First-principles data

Calculations on Ti8C4N3 (C2/m) with phonons alone in r2SCAN, at 300 K yield a mean free path of electrons at 300 K of 8.0 nm.
Calculations on the vanadium manganese cobalt germanide VMn2Co3Ge3 (Pnma, #62) with r²SCAN yield a volume of 13 Å³/atom.
Calculations on Ge2N7Ti4 (R-3m, #166) with r²SCAN yield a net moment of 0.0 μB/atom.
With r2SCAN+rVV10, we obtain for the sodium strontium phosphide NaSrP (P-62m, #189) a static permittivity of 15.
With r²SCAN, we obtain for AgBaCrO6Te (F-43m, #216) a density of 7.04 g/cm³, an energy above competing phases of 193 meV/atom and a cohesive energy of 4.45 eV/atom.
With r²SCAN, we obtain for the AsCsF2O(1 0 0) surface (P212121, #19) a surface energy of 0.2 J/m2.
Calculations on Na4C4As (R-3m) with r²SCAN yield a shear modulus of 32 GPa and a Young's modulus of 77 GPa.
With r²SCAN, we obtain for the (10-11) surface of iridium aluminum silicide IrAlSi6 (R-3m, #166) a surface energy of 1.4 J/m2.